Calculated properties

formula; functional; remark; n-type Schottky barrier [eV]; p-type Schottky barrier [eV]
fcc Al (100)/β-BeO2H2 (001); r2SCAN+rVV10 with HSE06 band edges; this method failed a lab check: a barrier's change between two metals on one substrate; 1.64; 5.96